Formula, Symmetry, System, Theory, Remark, Result
"Cu2O(100) with bridging OH at an areal density of 5.6/nm², standing in for copper's native oxide", -, "tetrakis(dimethylamido)hafnium adsorbed on a full inhibitor layer of aniline (bound by aniline + OH* → C6H6N* + H2O; 4.2 per nm²), 1.43 nm² slab cell, gas phase at 10 Pa", transition-state theory on rev-vdW-DF2//r²SCAN+rVV10, not checked against measurements; with estimated vibrations, "log10(equilibrium coverage) of the molecularly adsorbed species at 250 °C, as a fraction of sites and with reactions neglected -10.2"
amorphous In-Ga oxide (In:Ga = 1:5), -, "Ga atom (bonded to 4 O; 3.81 Å from the defect) at interstitial H (charge -1; as a hydroxyl; nearest metals Ga at 2.6 Å, Ga at 2.6 Å, In at 2.8 Å, Ga at 3.1 Å and Ga at 3.1 Å)", r2SCAN meta-GGA, "not checked against measurements; a learned potential made the glass; metals trap two of the electrons, and in HSE06 such forms are almost never as stable as charge +1; without the cell's charged background, about 0.2 eV higher per unit of positive charge; with the core hole its sign may differ", "initial-state Ga 1s core-level shift (CLS) from the mean Ga binding energy in the defect-free film 0.19 eV; ΔE_B(Ga 1s, initial state) with respect to the same site in the defect-free cell 0.11 eV"
oxygen vacancy near the a-Al2O3/a-InGaZnO4 interface, -, 0.7 Å from interface 2 on the amorphous InGaZnO4 side, r2SCAN meta-GGA, one site in one model; a metastable level in HSE06; the glass itself may hold the carrier; the same calculation in HSE06 missed its lab check, (+1/0) charge transition level above the a-InGaZnO4 VBM 1.00 eV
ordered In0.125Al0.875N, "Cm, monoclinic", "point defect Cr_Al, chemically ordered alloy, 4b site, 4 N neighbors, mean bond length 1.89 Å", DD-RSH-CAM, this method missed its lab check, max. stable charge state q 1 e; minimum stable charge state -1 e
AlSc, "Pm-3m, cubic", point defect Cl_i, DFT (PBEsol), not checked against measurements, "ΔE_f relative to the most stable Cl site (Sc-rich limit set by E_f = 0 for a native defect) 1.47 eV; ΔE_f relative to the most stable Cl site (Al-rich limit set by E_f = 0 for a native defect) 0.54 eV; E_f − E_f,min for Cl sites at mid-range chemical potentials 0.99 eV"
Q³ α-cristobalite SiO2(101) surface (4.9 SiOH nm⁻²), -, "band of the bend of OH bonded to Si (the 3rd highest in wavenumber of 3 such; 2 modes per cell) at the reacting site after the step Hf-O-H* + ZrCl4 → Hf-O-ZrCl3* + HCl (earlier: HfCl4 binds at O-H and loses Cl as HCl, then H2O replaces the grafted group's Cl with OH, releasing HCl (three times)), cell area 1.6 nm²", r²SCAN+rVV10, "such values missed their lab check in r2SCAN+rVV10; the product may have lower forms; less sure, as it couples to atoms that were held", ω_harm (intensity-weighted mean) 866 1/cm; harmonic frequency with H replaced by D 686 1/cm
gas-phase reaction PMe2I → PMe2 + I, -, -, a collision-limit estimate on r²SCAN-D4//PBE0-D3(BJ), not checked against measurements, log10 of an upper bound on the high-pressure rate constant in s⁻¹ at 200 °C -7.6; log10 of an upper bound on the high-pressure rate constant in s⁻¹ at 300 °C -3.4; log10 of an upper bound on the high-pressure rate constant in s⁻¹ at 400 °C -0.5
interstitial H in a-InGaZnO4 at a reduced density of 5.24 g/cm³, -, realization no. 7 of the 168-atom cell, HSE06 + transition-state theory with r²SCAN prefactors, "a learned potential made the glass; the activation energy is too high, to judge by measurements", "E_a of defect diffusion in charge state +1, 100–400 °C 1.11 eV; log10 of the diffusion prefactor in cm²/s (charge +1, 100 to 400 °C) -2.0"
*Ir(CH2CHCH2)3 → *Ir(CH2CHCH2)2(CH2CCH2) + *H over Ir(111), -, -, rev-vdW-DF2, this method puts whole depositions too far uphill, reaction energy with each species adsorbed separately -2.92 eV
gaseous WCp⁺, -, "quintet, cation of: (cyclopentadienyl)tungsten", r²SCAN-D4//ωB97X-D3(BJ), a ground state's spin is unsure; the ion may have a lower form, "triplet–quintet electronic energy gap, E(triplet) − E(quintet) 0.17 eV"
the gas-phase ion-pair formation e⁻ + Ca(allyl) → Ca⁺ + allyl⁻ + e⁻, -, -, PBE0-D3(BJ)//ωB97X-D3(BJ), not checked against measurements, thermochemical threshold at 0 K 7.25 eV
an O vacancy with added 2 H near the interface of amorphous Al2O3 on amorphous InGaZn4O7, -, 5.2 Å into the amorphous Al2O3 from interface 1, TASK, one site in one model; the passivant doesn't stay bonded at the defect; includes a wider rearrangement of the stack; an unsure charge correction; the same calculation in HSE06 missed its lab check, (+4/+2) charge transition level above the a-InGaZn4O7 VBM 1.48 eV
gaseous Ga(O)H⁻, -, "doublet, anion of: hydridooxogallium", ωB97X-D3(BJ), -, zero point energy (ZPE) 0.175 eV
gaseous In(C5Me5)Me2⁺, -, "doublet, cation of: dimethyl(pentamethylcyclopentadienyl)indium", ωB97X-D3(BJ), -, zero point energy (ZPE) 7.999 eV
fully H-covered Si(111) surface (one terminal H per first-layer Si), -, "band of the Si-H stretch of SiH bonded to three Si (4 modes per cell) at the reacting site before the step Si-H* + MoO2Cl2 → Si-MoO2Cl* + HCl, cell area 1.2 nm²", r²SCAN+rVV10, -, ω_harm (intensity-weighted mean) 2150 1/cm; 0→1 transition wavenumber (Morse oscillator estimate) 2068 1/cm; harmonic frequency with H replaced by D 1546 1/cm
amorphous Ta2O5 with 4.7×10¹⁴ OH/cm², -, "HfCl4 adsorbed on a full inhibitor layer of butanethiol (bound by BuSH + OH* → C4H9S* + H2O; 3.1 per nm²), 1.27 nm² supercell", ωB97M-V//r²SCAN+rVV10, not checked against measurements; one patch of a glass that a learned potential made; the slab has a lower form, energy change on adsorption of the intact molecule (negative if bound) -1.71 eV
amorphous SiOₓ with x = 1.75 (modelled as Si40O70), -, "reaction Si-O + HF → Si-F + H-O of one molecule with one Si-O bond, at one 1.62 Å bond picked as typical, with the attacked Si bonded to 4 O, and the leaving O to 2 Si at an angle of 135° to the bond", PBE0-D3(BJ) on r²SCAN+rVV10 geometries, not checked against measurements; the glass is a bond-switching model, energy of the pre-reaction complex relative to the gas-phase molecule and the bare glass -0.39 eV
H_i near the a-HfO2/a-Al2O3 interface, -, "depth of 2.3 Å in amorphous HfO2 from interface 2, 1 O neighbor(s) in charge state +1, 2 Hf neighbor(s) in charge state -1", HISS, "one site in one model; the H stays a proton, with its electrons on the stack's own atoms; its depth differs with its charge; the same calculation in HSE06 missed its lab check", effective correlation energy U for defect charge q = 0 -2.62 eV
Au monomer on Au(111), -, -, r²SCAN+rVV10, this method missed its lab check on metal adatoms, atomic adsorption energy with respect to the isolated atom (negative means binding) -2.966 eV
gas-phase dissociative electron attachment e⁻ + ZrCl3(SMe) → ZrCl2(SMe) + Cl⁻, -, -, CCSD(T)//ωB97X-D3(BJ), not checked against measurements, thermochemical threshold at 0 K 1.47 eV
gaseous BH2(NEtMe), -, name: (ethylmethylamino)borane, r²SCAN-D4//ωB97X-D3(BJ), this method's mean absolute error is over its lab check's limit, ionization energy without geometry relaxation 9.27 eV
the reaction Ti(CH3CH(CH3)O)2(NH)* → Ti(CH3CH(CH3)O)(NH)* + CH3CH(CH3)O* on N/Ti-terminated TiN(100), -, -, optB88-vdW//rev-vdW-DF2, this method puts whole depositions too far uphill, reaction energy with each species adsorbed separately 1.13 eV
gas-phase reaction Al(CH3)F2 → AlF2 + CH3, -, -, a collision-limit estimate on ωB97M(2)//PBE0-D3(BJ) with Lindemann falloff, not checked against measurements, log10 of the upper limit to the rate constant in s⁻¹ at 300 °C in 100 Pa of N2 -15.0
"wz-AlN:In,Y with 16.7% In and 16.7% Y as percentages of all cation sites", -, "zero stress, single Al32In8Y8N48 SQS, monodomain state", r²SCAN+rVV10, this method missed its lab check, "piezo coefficient d33 9.5 pm/V; piezo coefficient d31 -4.2 pm/V; piezo coefficient d15 -5.2 pm/V; effective d33,f of a film clamped by its substrate, along c 6.00 pm/V"